Simulation summary

| Crystal | Space group | System | Theory | Remark | Result |
|---|---|---|---|---|---|
| IrBa₈O₂ | P1̄ | Cᵢ[0] defect, 33-site supercell, all Δμ = 0 relative to the elemental phases | optB88-vdW | doubtful: it includes the strain energy of another functional's geometry | formation energy 1.50 eV |
| In2GaNSb2 | P3m1 | (11-20) surface, 10.3 Å film | r²SCAN+D3(BJ)+SOC | doubtful: the gap is so narrow that the bands may be crossed or inverted | computed smallest direct gap 0.093 eV |
| In4Ga2AlAs7 | R3m | neutral In vacancy (site 3 of 4), 56-atom cell, from the pure elements | DFT-PBEsol | doubtful | formation energy 2.66 eV |
| AlZr₃C₂ MAX phase | - | In(Zr) defect (6-fold site), 1 out of 18 | DFT (LDA) | doubtful: it includes the strain energy of another functional's geometry | substitution energy 5.51 eV |